* GdB2C [Cmmm]: DFT-r2SCAN cell volume per atom 12 Å³ per atom
* cubic Fr2UNpO6 [#225]: r2SCAN+U cell volume per atom 17 Å³ per atom
* orthorhombic BaAg2Sb4 [#70]: DFT-r2SCAN magnetic moment 0.0 μ_B/atom
* tetragonal Si3O4Br2Cl2 [#80]: DFT-r2SCAN high-frequency dielectric constant ε∞ (r2SCAN) 2.02
* trigonal K2PtAs2Se6 [#147]: DFT-HSE06 theoretical electronic band gap 1.3 eV
* tetragonal PbSnO2 [#129]: r2SCAN+rVV10 cell volume per atom 19 Å³ per atom
* rhombohedral Sr3Mn2Sb2Te2 [#160]: DFT-r2SCAN heat of formation -1.2 eV atom⁻¹
* hexagonal KNaO [#189]: DFT-PBE heat of formation -1.0 eV atom⁻¹